First-principles data

[DFT-r2SCAN] Ir interstitial in a-Na₂Si₂O₅, for q = 0, averaged over cells with only the lowest-energy site of each counted (remark: this method missed its lab check; a learned potential made the glass): distance from Ir to its nearest neighbor = 1.96 angstrom
[PBEsol on rescaled r²SCAN geometries] TaSi₂ in P6₂22, self-supporting film (orientation (101̄1), thickness 0.43 nm), 11 atomic planes, both surfaces truncated at the Si plane 0.67 Å above the next Si plane, current in the [112̄3̄] direction at 300 K (remark: not checked against measurements; functionals differ widely on its moments): ballistic electrical conductance per unit width with a rigid -0.2 eV shift of the Fermi level = 2.04 G₀/nm, ballistic electrical conductance per unit width with a rigid -0.1 eV shift of the Fermi level = 1.75 G₀/nm, ballistic electrical conductance per unit width with a rigid +0.1 eV shift of the Fermi level = 1.37 G₀/nm, ballistic electrical conductance per unit width with a rigid +0.2 eV shift of the Fermi level = 1.13 G₀/nm
[DFT-r2SCAN] Pd₂Al₃ in P3̄m1, freestanding [21̄1̄0]-oriented nanowire, 0.76 nm in diameter,, Al₇Pd₅ per period, 12 atoms in total (remark: not checked against measurements; partly reconstructed from the ideal cut): energy ΔE above the bulk crystal at T = 0 K with Pd metal as the reservoir for atoms in excess of stoichiometry = 0.948 eV/atom, 0 K surface excess energy per nominal area with a metallic Pd reservoir for off-stoichiometric atoms = 1.81 J m⁻²
[DFT (LDA)] zinc blende Zn0.67Mg0.33O with Sc on 4.17% of the cation sites and compensating vacancies on 2.08% of the cation sites, stress-free, one quasi-random Zn29Mg16Sc2O48 cell (remark: not checked against measurements): ΔE vs. wurtzite (B4) = 39.7 meV per formula unit
[ωB97M-V/SMD//B3LYP-D4] In–As bond cleavage in In(OH)₂(H₂O)-AsH₂ (a cluster model of InAs) by HF in aqueous solution, 1 M etchant, 3 more waters treated explicitly, bond from the metal to the incoming group forms first (remark: this method missed its lab check; includes the metal's uptake of water; the metal may hold too few waters): Gibbs free energy change from the separated reactants to the product complex at 25 °C = 12.2 kJ mol⁻¹
[DFT-HSE06] theta-Al2O3 in C2/m, vacancy of Al next to interstitial H, charge +1, spin 3/2, on the Al site with 4 O at a mean 1.77 Å, about Cs symmetry, nucleus: O with 3 Al at 1.80 to 1.94 Å, 4.76 Å from the atom with the most spin, mean of 2 alike: isotropic ¹⁷O HFCC = -13.8 MHz, ¹⁷O dipolar hyperfine coupling T (A∥ = a_iso + 2T) = -25.8 MHz, eQV_zz/h at the ¹⁷O nucleus = -6.51 MHz, asymmetry of the EFG tensor = 0.44, net spin within the atom's Voronoi cell = 0.470 electrons, N_s↑ − N_s↓ in the atom's PAW sphere = 0.009 electrons
[r²SCAN+rVV10] initially clean m-ZrO₂(001) with 8.4 HF/nm² adsorbed (rearranged structure), 1.07 nm² supercell (remark: a rebuilt layer, which a real surface needn't reach; from a provisional projection): mean F-Zr ICOHP for added fluorine bonded to 2 Zr = -3.49 eV, mean fluorine–zirconium bond order (ICOBI) for added fluorine bound to 2 Zr = 0.37
[optB88-vdW//rev-vdW-DF2] AlCl₃* → AlCl₂* + Cl* on Al/Sc-terminated Al₃Sc(111) with 3.0 Cp/nm² preadsorbed, supercell area of 2.03 nm² (remark: the same calculation in rev-vdW-DF2 missed its lab check on clean surfaces' barriers; the saddle has no imaginary mode on a rigid slab; the surface itself rearranges; may include a further rebuilding of the surface): E_TS − E(gas-phase reactant) = -1.20 eV
[BEEF-vdW on rescaled rev-vdW-DF2 geometries] substitutional Si replacing a single Ti atom 0.4 Å below the TiSi(210) surface with mixed Si/Ti termination, b < c < a setting (remark: the same calculation in rev-vdW-DF2 missed its lab check on pure metals): substitution energy of Si for Ti relative to bulk Si and bulk Ti = 2.10 eV, energy of segregation from the corresponding site 5.1 Å deep to this site (negative if favorable) = -1.83 eV
[optB88-vdW//rev-vdW-DF2] reaction MoH2Cp2* → MoH2(cyclo[CCHCHCHCH])(Cp)* + H* on Mo(110) precovered with 4.6 H per nm², supercell area of 1.75 nm² (remark: the same calculation in rev-vdW-DF2 missed its lab check on clean surfaces' barriers; an adsorbate's ring lies on the surface, and has nearly left its metal): forward activation barrier from the adsorbed reactant = 0.98 eV
[r²SCAN+rVV10 with HSE06 band edges] Al₂SbAs in P4̄m2, substitutional ruthenium on the aluminum site, ordered phase of the alloy: zero-phonon line for electron capture in charge state +1 = 0.78 eV, Franck–Condon relaxation energy on electron trapping by the +1 charge state = 0.16 eV, average vibrational quantum for electron capture by a centre of charge +1 = 27 meV, Huang–Rhys factor (lower bound) for electron capture in the +1 charge state = 6.0, classical activation energy for non-radiative electron capture by a centre of charge +1 = 0.58 eV, emission bandwidth at room temperature for electron capture by a center of charge +1 = 0.23 eV
[DFT-r2SCAN] amorphous gallium-zinc oxide (2:1 Ga:Zn), Zn atom (bonded to 5 O; to 4 O without the defect; 2.40 Å from the defect) at interstitial H (charge +1; as a hydroxyl; nearest metals Ga at 2.3 Å, Zn at 2.4 Å, Ga at 2.5 Å, Ga at 2.5 Å and Zn at 2.6 Å) (remark: such values missed their lab check; a learned potential made the glass): ⁶⁷Zn NMR quadrupolar coupling parameter C_Q = -29.0 MHz, asymmetry η_Q of the quadrupole coupling tensor = 0.79